- MnCo7 (space group P4/mmm), uniaxially strained by +4.5% along [100]: PET-OMat-S (machine-learned potential) energy relative to the unstrained structure 8.600 meV atom⁻¹, σ (uniaxial, tension positive) 5.567 GPa
- Zr3N2O3 (space group Cmc21): DFT-PBE computed VBM–CBM gap 2.83 eV